{"compound": "amorphous Ta83Hf11Ti6 oxide", "method": "r2SCAN+rVV10", "remark": "a learned potential made the glass", "phonon heat capacity Cv(100 K) in the harmonic approximation [J g⁻¹ K⁻¹]": 0.129, "phonon heat capacity Cv(150 K) in the harmonic approximation [J g⁻¹ K⁻¹]": 0.189, "phonon heat capacity Cv(200 K) in the harmonic approximation [J g⁻¹ K⁻¹]": 0.236, "phonon heat capacity Cv(250 K) in the harmonic approximation [J g⁻¹ K⁻¹]": 0.271, "phonon heat capacity Cv(300 K) in the harmonic approximation [J g⁻¹ K⁻¹]": 0.298, "phonon heat capacity Cv(400 K) in the harmonic approximation [J g⁻¹ K⁻¹]": 0.333}